Computed values

one B atom on free-standing monolayer h-BN with a 21.8° tilt boundary of pentagons and heptagons, with B-B bonds, the relaxed defect's two sides differ, and one is called the upper, where it lands from above | r2SCAN+rVV10 (remark: bonds of the sheet break open) | height h relative to the sheet's mid-plane (positive above) 1.11 Å | B Bader charge 0.78 e | μ_B (PAW sphere) 0.35 Bohr magnetons | closest B···N contact distance between guest and sheet 1.40 Å | shortest distance from the guest B to the sheet's B 1.64 Å | maximum displacement of the membrane atoms 1.09 Å
one niobium atom on an unsupported 1T-phase HfS₂ monolayer with one sulfur vacancy on the upper side, at the transition state for passing through | r2SCAN+rVV10 | out-of-plane position relative to the sheet centre plane 0.37 Å | Bader charge on the Nb atom 1.15 e | Hirshfeld spin moment of Nb 0.77 Bohr magnetons | total magnetization 1 Bohr magnetons | shortest Nb-S distance 2.41 Å | shortest Nb-Hf distance 2.90 Å
single Ar atom on a freestanding 1H-WSe₂ monolayer with one Se vacancy in the top surface, at the transition state for passing through | r2SCAN+rVV10 (remark: bonds of the sheet break open; new bonds form within the sheet) | height h relative to the sheet's mid-plane (positive above) -1.11 Å | lateral distance d_lat to the centre of the defect 1.35 Å | Ar Bader charge -0.08 e | closest Ar···W contact distance between guest and sheet 2.47 Å | guest-induced pore widening (mean lateral shift of the nearest atoms away from the guest) 1.62 Å | maximum displacement of the membrane atoms 1.64 Å
one rhenium atom on an unsupported 1T-phase HfS₂ monolayer with one sulfur vacancy on the upper side, where it lands from above | r2SCAN+rVV10 (remark: this method missed its lab check) | out-of-plane position relative to the sheet centre plane 1.65 Å
one strontium atom on an unsupported 1T-phase PtS₂ monolayer with one sulfur vacancy on the upper side, at the transition state for passing through | r2SCAN+rVV10 | out-of-plane position relative to the sheet centre plane -0.23 Å | Bader charge on the Sr atom 1.44 e | Hirshfeld spin moment of Sr 0.00 Bohr magnetons | total magnetization 0.0 Bohr magnetons | shortest Sr-S distance 2.72 Å | shortest Sr-Pt distance 2.79 Å